Benchmark for ZrBe5 (P6/mmm)

Density. In the lab it is 3.598 g/cm³ (X-ray density). Calculations give 3.63 g/cm³ with DFT (r2SCAN), 3.685 g/cm³ with DFT (PBEsol), 3.629 g/cm³ with DFT (PBE) and 3.64 g/cm³ with r2SCAN+rVV10.

Lattice constant c. Experiment gives 3.485 Å (CaCu5 type). Calculations give 3.456 Å with DFT (PBE), 3.444 Å with DFT (PBEsol) and 3.461 Å with DFT (r2SCAN).

Lattice constant a. Measurements give 4.564 Å (CaCu5 type). Calculations give 4.538 Å with DFT (PBEsol), 4.563 Å with DFT (PBE) and 4.564 Å with DFT (r2SCAN).